First-principles data

formula  case  method  remark  result
O-site F dopant in a-InGaZnO4 (3 K/ps quench)  O site originally coordinated by Zn (1.98 Å) and three In (2.15, 2.17 and 2.19 Å)  HSE06 (relaxed in HSE06)  a learned potential made the glass; not checked against measurements; one site in one model  reaction energy of filling the O vacancy (negative if favourable) (from ½F2, charge 0 when empty and +1 when filled, Fermi level at the conduction band minimum) -4.96 eV; reaction energy of filling the O vacancy (negative if favourable) (from ½F2, charge +2 when empty and +1 when filled, Fermi level at the conduction band minimum) -4.45 eV
F on O's site in amorphous In-Ga-Zn oxide (In:Ga:Zn = 3:2:1)  at an O site originally bonded to In at 2.08 Å, In at 2.13 Å, In at 2.27 Å  HISS  a learned potential made the glass; not checked against measurements; one site in one model  reaction energy of filling the O vacancy (negative if favourable) (from ½F2, charge 0 when empty and +1 when filled, Fermi level at the conduction band minimum) -4.30 eV; reaction energy of filling the O vacancy (negative if favourable) (from ½F2, charge +2 when empty and +1 when filled, Fermi level at the conduction band minimum) -5.45 eV
Cl_O in a-In2O3  on a fourfold-coordinated O site with In neighbors at 2.10, 2.18, 2.21 and 2.22 Å in the defect-free host  HISS  a learned potential made the glass; not checked against measurements; one site in one model  reaction energy of filling the O vacancy (negative if favourable) (from ½Cl2, charge +2 when empty and +1 when filled, Fermi level at the conduction band minimum) -1.29 eV
Cl occupying the oxygen site in amorphous 1:2:1 In-Ga-Zn oxide  O site originally coordinated by two Ga at 1.84 and 1.87 Å and one Zn at 2.33 Å  HSE  a learned potential made the glass; not checked against measurements; one site in one model  reaction energy of filling the O vacancy (negative if favourable) (from ½Cl2, charge 0 when empty and +1 when filled, Fermi level at the conduction band minimum) -2.21 eV; reaction energy of filling the O vacancy (negative if favourable) (from ½Cl2, charge +2 when empty and +1 when filled, Fermi level at the conduction band minimum) -2.34 eV
Cl on O's site in amorphous In-Ga-Zn oxide (In:Ga:Zn = 1:3:6)  at an O site originally bonded to Ga at 1.82 Å, Zn at 1.87 Å, Zn at 1.94 Å  HISS  a learned potential made the glass; not checked against measurements; one site in one model  reaction energy of filling the O vacancy (negative if favourable) (from ½Cl2, charge 0 when empty and +1 when filled, Fermi level at the conduction band minimum) -0.72 eV; reaction energy of filling the O vacancy (negative if favourable) (from ½Cl2, charge +2 when empty and +1 when filled, Fermi level at the conduction band minimum) -2.65 eV
F on O's site in amorphous In-Ga-Zn oxide (In:Ga:Zn = 2:3:1)  at an O site originally bonded to Ga at 1.86 Å, Zn at 2.05 Å, In at 2.10 Å, In at 2.30 Å  r²SCAN  a learned potential made the glass; not checked against measurements; one site in one model  reaction energy of filling the O vacancy (negative if favourable) (from ½F2, charge 0 when empty and +1 when filled, Fermi level at the conduction band minimum) -4.34 eV; reaction energy of filling the O vacancy (negative if favourable) (from ½F2, charge +2 when empty and +1 when filled, Fermi level at the conduction band minimum) -3.24 eV
N_O in a-Ga2O3  at the position of a host O atom formerly bound to Ga (1.81 Å), Ga (1.87 Å) and Ga (1.92 Å)  HISS  a learned potential made the glass; not checked against measurements, and a related check on crystals missed; one site in one model  reaction energy of filling the O vacancy (negative if favourable) (from ½N2, charge 0 when empty and -1 when filled, Fermi level at the conduction band minimum) -1.71 eV; reaction energy of filling the O vacancy (negative if favourable) (from ½N2, charge +2 when empty and -1 when filled, Fermi level at the conduction band minimum) -3.42 eV
F occupying the oxygen site in amorphous 5:1:6 In-Ga-Zn oxide  at the position of a host O atom formerly bound to In (2.14 Å), In (2.20 Å) and In (2.21 Å)  HSE  a learned potential made the glass; not checked against measurements; one site in one model  reaction energy of filling the O vacancy (negative if favourable) (from ½F2, charge 0 when empty and +1 when filled, Fermi level at the conduction band minimum) -4.31 eV; reaction energy of filling the O vacancy (negative if favourable) (from ½F2, charge +2 when empty and +1 when filled, Fermi level at the conduction band minimum) -3.96 eV
amorphous indium gallium oxide (3:1 In:Ga) with one O replaced by F  on a host O site, original nearest neighbours Ga (1.84 Å), Ga (1.98 Å), In (2.24 Å) and In (2.43 Å)  HSE  a learned potential made the glass; not checked against measurements; one site in one model  reaction energy of filling the O vacancy (negative if favourable) (from ½F2, charge 0 when empty and +1 when filled, Fermi level at the conduction band minimum) -4.76 eV; reaction energy of filling the O vacancy (negative if favourable) (from ½F2, charge +2 when empty and +1 when filled, Fermi level at the conduction band minimum) -3.75 eV
F occupying the oxygen site in amorphous 4:1:1 In-Ga-Zn oxide  O site originally coordinated by two Ga at 1.85 and 1.87 Å and one In at 2.13 Å  HISS  a learned potential made the glass; not checked against measurements; one site in one model  reaction energy of filling the O vacancy (negative if favourable) (from ½F2, charge 0 when empty and +1 when filled, Fermi level at the conduction band minimum) -4.50 eV; reaction energy of filling the O vacancy (negative if favourable) (from ½F2, charge +2 when empty and +1 when filled, Fermi level at the conduction band minimum) -4.42 eV
amorphous gallium zinc oxide (2:1 Ga:Zn) with one O replaced by Cl  O site originally coordinated by two Ga at 1.82 and 1.84 Å and one Zn at 1.95 Å  HSE  a learned potential made the glass; not checked against measurements; one site in one model; includes a lasting rearrangement of the glass  reaction energy of filling the O vacancy (negative if favourable) (from ½Cl2, charge 0 when empty and +1 when filled, Fermi level at the conduction band minimum) -0.75 eV; reaction energy of filling the O vacancy (negative if favourable) (from ½Cl2, charge +2 when empty and +1 when filled, Fermi level at the conduction band minimum) -1.91 eV
amorphous indium gallium oxide (2:1 In:Ga) with one O replaced by F  O site with Ga–O = 1.84 Å and In–O = 2.11, 2.20 Å before defect formation  HISS  a learned potential made the glass; not checked against measurements; one site in one model  reaction energy of filling the O vacancy (negative if favourable) (from ½F2, charge 0 when empty and +1 when filled, Fermi level at the conduction band minimum) -4.87 eV; reaction energy of filling the O vacancy (negative if favourable) (from ½F2, charge +2 when empty and +1 when filled, Fermi level at the conduction band minimum) -3.90 eV
amorphous gallium zinc oxide (1:5 Ga:Zn) with one O replaced by F  mean across sites  HISS  a learned potential made the glass; not checked against measurements  reaction energy of filling the O vacancy (negative if favourable) (from ½F2, charge 0 when empty and +1 when filled, Fermi level at the conduction band minimum) -4.02 eV; reaction energy of filling the O vacancy (negative if favourable) (from ½F2, charge +2 when empty and +1 when filled, Fermi level at the conduction band minimum) -5.49 eV
amorphous indium zinc oxide (1:1 In:Zn) with one O replaced by N  on a fourfold-coordinated O site with In neighbors at 2.10, 2.14, 2.17 and 2.18 Å in the defect-free host  HSE  a learned potential made the glass; not checked against measurements, and a related check on crystals missed; one site in one model  reaction energy of filling the O vacancy (negative if favourable) (from ½N2, charge 0 when empty and -1 when filled, Fermi level at the conduction band minimum) 0.79 eV; reaction energy of filling the O vacancy (negative if favourable) (from ½N2, charge +2 when empty and -1 when filled, Fermi level at the conduction band minimum) 1.43 eV
amorphous indium gallium oxide (1:1 In:Ga) with one O replaced by N  at an O site originally bonded to Ga at 1.82 Å, In at 2.03 Å, Ga at 2.11 Å  DD-PBE0  a learned potential made the glass; not checked against measurements, and a related check on crystals missed; one site in one model; includes a lasting rearrangement of the glass  reaction energy of filling the O vacancy (negative if favourable) (from ½N2, charge 0 when empty and -1 when filled, Fermi level at the conduction band minimum) 0.40 eV; reaction energy of filling the O vacancy (negative if favourable) (from ½N2, charge +2 when empty and -1 when filled, Fermi level at the conduction band minimum) -2.10 eV
amorphous gallium zinc oxide (1:2 Ga:Zn) with one O replaced by N  O site originally coordinated by Ga (1.92 Å) and three Zn (1.96, 1.99 and 2.09 Å)  HISS  a learned potential made the glass; not checked against measurements, and a related check on crystals missed; one site in one model  reaction energy of filling the O vacancy (negative if favourable) (from ½N2, charge 0 when empty and -1 when filled, Fermi level at the conduction band minimum) -0.28 eV; reaction energy of filling the O vacancy (negative if favourable) (from ½N2, charge +2 when empty and -1 when filled, Fermi level at the conduction band minimum) -1.72 eV
Cl on O's site in amorphous In-Ga-Zn oxide (In:Ga:Zn = 1:1:4)  mean over sites  r²SCAN  a learned potential made the glass; not checked against measurements; the sites that gave a value needn't be typical  reaction energy of filling the O vacancy (negative if favourable) (from ½Cl2, charge 0 when empty and +1 when filled, Fermi level at the conduction band minimum) -2.31 eV; reaction energy of filling the O vacancy (negative if favourable) (from ½Cl2, charge +2 when empty and +1 when filled, Fermi level at the conduction band minimum) -2.26 eV
Cl occupying the oxygen site in amorphous 10:1:1 In-Ga-Zn oxide  on a fourfold-coordinated O site with In neighbors at 2.15, 2.15, 2.21 and 2.21 Å in the defect-free host  r²SCAN  a learned potential made the glass; not checked against measurements; one site in one model  reaction energy of filling the O vacancy (negative if favourable) (from ½Cl2, charge 0 when empty and +1 when filled, Fermi level at the conduction band minimum) -1.55 eV; reaction energy of filling the O vacancy (negative if favourable) (from ½Cl2, charge +2 when empty and +1 when filled, Fermi level at the conduction band minimum) -1.45 eV
N occupying the oxygen site in amorphous 2:1:3 In-Ga-Zn oxide  O site originally coordinated by two Zn at 1.88 and 1.92 Å and one In at 2.04 Å  HSE06 (relaxed in HSE06)  a learned potential made the glass; not checked against measurements, and a related check on crystals missed; one site in one model  reaction energy of filling the O vacancy (negative if favourable) (from ½N2, charge 0 when empty and -1 when filled, Fermi level at the conduction band minimum) 1.21 eV; reaction energy of filling the O vacancy (negative if favourable) (from ½N2, charge +2 when empty and -1 when filled, Fermi level at the conduction band minimum) 0.92 eV
amorphous indium zinc oxide (2:1 In:Zn) with one O replaced by N  O site originally coordinated by Zn (2.09 Å) and three In (2.15, 2.17 and 2.21 Å)  HSE06 (relaxed in HSE06)  a learned potential made the glass; not checked against measurements, and a related check on crystals missed; one site in one model; the glass itself moved as HSE06 relaxed it  reaction energy of filling the O vacancy (negative if favourable) (from ½N2, charge +2 when empty and -1 when filled, Fermi level at the conduction band minimum) 1.23 eV
F on O's site in amorphous In-Ga-Zn oxide (In:Ga:Zn = 3:1:1)  at an O site originally bonded to In at 2.10 Å, In at 2.18 Å, In at 2.23 Å, In at 2.40 Å  HSE06 (relaxed in HSE06)  a learned potential made the glass; not checked against measurements; one site in one model  reaction energy of filling the O vacancy (negative if favourable) (from ½F2, charge 0 when empty and +1 when filled, Fermi level at the conduction band minimum) -4.56 eV; reaction energy of filling the O vacancy (negative if favourable) (from ½F2, charge +2 when empty and +1 when filled, Fermi level at the conduction band minimum) -4.19 eV
amorphous indium gallium oxide (1:2 In:Ga) with one O replaced by F  O site originally coordinated by two Ga at 1.84 and 1.88 Å and one In at 2.17 Å  r²SCAN  a learned potential made the glass; not checked against measurements; one site in one model  reaction energy of filling the O vacancy (negative if favourable) (from ½F2, charge 0 when empty and +1 when filled, Fermi level at the conduction band minimum) -4.87 eV; reaction energy of filling the O vacancy (negative if favourable) (from ½F2, charge +2 when empty and +1 when filled, Fermi level at the conduction band minimum) -3.26 eV
amorphous indium gallium oxide (1:5 In:Ga) with one O replaced by F  at an O site with original bond lengths of 1.91, 2.06 and 2.07 Å (Ga–O) and 2.33 Å (In–O)  HISS  a learned potential made the glass; not checked against measurements; one site in one model  reaction energy of filling the O vacancy (negative if favourable) (from ½F2, charge 0 when empty and +1 when filled, Fermi level at the conduction band minimum) -4.41 eV; reaction energy of filling the O vacancy (negative if favourable) (from ½F2, charge +2 when empty and +1 when filled, Fermi level at the conduction band minimum) -5.54 eV
Cl on O's site in amorphous In-Ga-Zn oxide (In:Ga:Zn = 5:1:3)  at an O site originally bonded to Zn at 2.10 Å, In at 2.10 Å, In at 2.12 Å, In at 2.33 Å  HSE  a learned potential made the glass; not checked against measurements; one site in one model  reaction energy of filling the O vacancy (negative if favourable) (from ½Cl2, charge 0 when empty and +1 when filled, Fermi level at the conduction band minimum) -1.85 eV; reaction energy of filling the O vacancy (negative if favourable) (from ½Cl2, charge +2 when empty and +1 when filled, Fermi level at the conduction band minimum) -1.41 eV